Compound  Symmetry  System  Method  Remark  Result
Y2PtTe  R-3m, No. 166  (11-20) slab, 8.2 Å thick  PBEsol  -  work function φ 3.54 eV
PbCl2-type EuCl2  -  (010) slab, 4.4 Å thick  vdW-DF2  -  magnetization M 2.33 μB per atom
WMo3C2  P2  neutral Mo vacancy (site 1 of 3), 24-atom cell, from the pure elements  PBEsol  -  formation enthalpy 2.76 eV
Ti5CuSb3  P63/mcm  As substituting for Sb, 1 in 12  r2SCAN  -  energy of substitution -0.67 eV
PdRh2Se4  I4_1/amd, No. 141  -  LDA  -  DOS near EF (about ±0.4 eV) 0.535 states/eV per atom
Ni2Ge  P63/mmc  Sb substituting for Ge, 1 in 12  optB88-vdW  doubtful: it includes the strain energy of another functional's geometry  energy of substitution 1.01 eV
In4AlPAs4  I-4m2  Sn substituting for In (next to 2 As and 2 P), 1 in 12  vdW-DF2  doubtful: it includes the strain energy of another functional's geometry  energy of substitution 0.73 eV
RbSrSb  P4/nmm, No. 129  (101) slab, 9.3 Å thick  TM  -  electron affinity (EA) 1.64 eV
AgTlI2  I4/mcm  (100) surface, 8.2 Å film  r2SCAN+SOC  -  computed minimum vertical band gap 1.741 eV
CrZrCN  R3m, No. 160  neutral H interstitial, supercell size: 28 atoms, reference: pure elements  PBEsol  not the ground state; doubtful  formation enthalpy 0.66 eV
Ta2SiGe  Pmm2  neutral Ta-on-Si antisite, 32-atom cell  WC  -  DOS near EF (about ±0.4 eV) 0.457 states/eV per atom
CrAsTe  Pca2_1, No. 29  -  PET-OMat-S (machine-learned potential)  -  bulk modulus B0 71 GPa
La2VIr4Si3  P-4m2, No. 115  neutral native Ir interstitial, supercell size: 30 atoms, reference: pure elements  PET-OMat-S (machine-learned potential)  doubtful  formation enthalpy 2.65 eV
Hf6VAs2  P-62m, No. 189  -  TASK  -  DOS near EF (about ±0.2 eV) 0.659 states/eV per atom
Al4PAs3  Pmn2_1, No. 31  -  r2SCAN  -  lattice parameter a 3.979 Å; lattice parameter b 15.92 Å; c 5.623 Å
HfTiSSe3  Pm, No. 6  -  HSE06+D3(BJ)  -  computed minimum vertical band gap 0.760 eV
Ti2ZrMoSe8  -  Sb substituting for Se (next to 1 Mo and 2 Ti) in a sheet, 1 in 16  LDA  doubtful  work function φ 5.46 eV
InGa3Al4As8  C2, No. 5  neutral vacancy on the Ga sublattice (site 2 of 2), supercell size: 32 atoms, reference: pure elements  r2SCAN  -  formation enthalpy 3.70 eV
PtPd2Ni5Si4  Pm, No. 6  As on the Si site (next to 5 Ni, 2 Pd and 2 Pt), substituted fraction x = 1/8  SOGGA11  -  DOS near EF (about ±0.4 eV) 0.289 states/eV per atom
YAlCO  R-3m  neutral Al vacancy, 32-atom cell  r2SCAN+D3(BJ)-ATM  -  net spin magnetization integrated over the cell 1 μB; highest spin moment of any atom 0.234 μB
Sr2MgZn  -  (110) film, about 14 Å thick (on the ordered crystal's own axes), with Hg for the outermost Zn  vdW-DF3-opt1  -  work function φ 2.98 eV
Cu2ZnAlSe4  I-42m  neutral Zn-on-Se antisite, 32-atom cell  r2SCAN  -  DOS near EF (about ±0.4 eV) 0.394 states/eV per atom
Al4SeS5  Cm, No. 8  -  LMBJ  -  electron effective mass 0.67 m_0
InGa4P3NSb  Cm, No. 8  -  r2SCAN  -  mean P–neighbor distance (4 nearest neighbors) 2.380 Å; mean N–neighbor distance (4 nearest neighbors) 2.105 Å